First-principles data

Rb3Cs3Cd6AsP5 (P31m, #157), -2.25% [1-100] uniaxial strain, lateral dimensions fixed by revPBE0 => calculated smallest direct gap 1.541 eV
Ta5NbMo6 (Immm, #71), (100) biaxial strain, ε = -1.5% by MACE-MPA-0 (machine-learned potential) => strain energy per atom 8.043 meV atom⁻¹, average in-plane stress (tensile positive) -5.230 GPa
β-TiIr (Pm-3m, #221), P = 12 GPa by v2-sregTM => mean density of states in a window of roughly ±0.2 eV centred on EF 1.670 states/eV per atom
Ag2CdSiS3Te (Cm, #8) by WC => CBM effective mass 0.13 m_e
TaIr3 (I4/mmm, #139) by PBEsol => calculated electronic band gap 0.0 eV
TiCo5 (F-43m, #216) by r2SCAN (remark: doubtful) => compression modulus 178 GPa
tetragonal strontium tin oxide (I4/mcm, #140), P = 3 GPa by HSE06 => lowest photon energy hν with α ≥ 10 μm⁻¹ 5.448 eV, reflectivity at 589 nm 9.337 %, index of refraction at 589 nm 1.880, extinction coefficient at 589 nm 0.000, index of refraction at 193 nm 2.090, extinction coefficient at 193 nm 0.227
PtCuGaIn (F-43m, #216) by PBEsol => E_form -0.2 eV per atom